Calculated properties

1. Na11Hg2Cd2 (space group C222): r2SCAN meta-GGA formation energy -0.10 eV per atom
2. BaIn2Pb2 (space group I4/mmm): r2SCAN meta-GGA formation energy -0.44 eV per atom
3. rhombohedral Mo6NaS8 (space group R-3), treated as non-magnetic: r2SCAN meta-GGA formation energy -0.89 eV per atom
4. Pt5P2 (space group C2/c): r2SCAN meta-GGA formation energy -0.45 eV per atom
5. tetragonal WBe3N4 (space group I-42m): r2SCAN meta-GGA formation energy -0.96 eV per atom
6. cubic In2HoLi (space group Fm-3m): r2SCAN meta-GGA formation energy -0.48 eV per atom
7. Hg4ZrCl5 (space group Cmmm): r2SCAN+D4 formation energy -1.17 eV per atom
8. BaCd2TlBi (space group Cmcm), no spin: r2SCAN meta-GGA formation energy -0.41 eV per atom